Calculated properties

SiO2: α-quartz with 1 F and 2 H added, in charge state −1, structure c30a23
functional: r2SCAN
energy relative to the starting structure: -1.65 eV

BiTiO3Br in No. 12
functional: optB86b-vdW
magnetic moment: 0.0 Bohr magnetons per atom

NaPt3P in P4/nmm
functional: r2SCAN
heat of formation: -0.5 eV per atom

K2BaV4N8 in No. 99
functional: r2SCAN
theoretical energy gap: 0.0 eV